Computed values

Ti5V7 [P-3m1] by DFT-HSE06 (remark: doubtful: it includes the strain energy of another functional's geometry) → heat of formation 0.2 eV per atom
Rb<sub>3</sub>OI [P6<sub>3</sub>/mmc] by DFT (LDA) (remark: doubtful: it includes the strain energy of another functional's geometry) → heat of formation -1.4 eV per atom
TiCu<sub>3</sub>O<sub>4</sub> [Cm] by MACE-MPA-0 (machine-learned potential) → heat of formation -1.5 eV per atom
WTi<sub>2</sub>VC<sub>4</sub> [R3m] by r2SCAN+SOC (remark: doubtful: it includes the strain energy of another functional's geometry) → heat of formation -0.7 eV per atom
TaAgPt3 [Cm] by DFT-r2SCAN → heat of formation -0.5 eV per atom
Hf<sub>3</sub>Ru<sub>2</sub>Ir [P4/mmm] by OFR2 (remark: doubtful: it includes the strain energy of another functional's geometry) → heat of formation -0.9 eV per atom
PtTe<sub>2</sub> [P6<sub>3</sub>mc], sheet, layer number N = 1 by SG4 (remark: doubtful: it includes the strain energy of another functional's geometry) → heat of formation -0.3 eV per atom
Hf<sub>3</sub>MoRu<sub>2</sub> [P4/mmm] by DFT-PBEsol → heat of formation -0.5 eV per atom
NbRh<sub>2</sub>Zn [I4/mmm] by DFT-HSE06 (remark: doubtful: it includes the strain energy of another functional's geometry) → heat of formation -0.7 eV per atom
YInSe<sub>3</sub> [R3c] by PET-MAD-S 1.6+D3(BJ) (machine-learned potential) → heat of formation -1.4 eV per atom
CdIn<sub>8</sub> [I4/mmm] by OFR2 → heat of formation 0.0 eV per atom
Hf<sub>2</sub>NbGe<sub>2</sub> [P4/mbm] by DFT (LDA) (remark: doubtful: it includes the strain energy of another functional's geometry) → heat of formation -0.7 eV per atom